Calculated properties

Task: estimate the r²SCAN+rVV10 result for TiF4 precursor or reactant on an unpassivated α-Al2O3(0001) surface (molecular adsorption, coverage 0.73 nm⁻²) (remark: partly dissociated, with a bond stretched by over 18%).
Answer: shortest adsorbate–surface Ti–O distance 2.05 Å, shortest adsorbate–surface F–Al distance 1.75 Å and largest Δd(Ti-F) on adsorption 0.333 Å